Calculated properties

r2SCAN gives a Ga atom (bonded to 4 O at 1.81 to 1.88 Å) (the highest in coupling of 3 such) in InGaZnO$_4$ quenched into the amorphous state at 3 K ps⁻¹ (quenched, defect-free, sample ID 6) (remark: such values missed their lab check; a learned potential made the glass) a ⁷¹Ga quadrupole coupling constant (C_Q) of 16.6 MHz and an EFG tensor asymmetry of 0.69.